Computed values

Compound	Case	Theory	Remark	Intrinsic-atomic-orbital (IAO) charge of Al (ground state) [e]
Al2O3 on the cation-terminated (001) face of In0.5Ga0.5As	Al atom (bonded to 5 O at 1.87 to 1.97 Å; 4.5 Å into the amorphous Al2O3 from the interface) in a stack	HSE06	one small model of the interface; the alloy is an ordered stand-in	1.33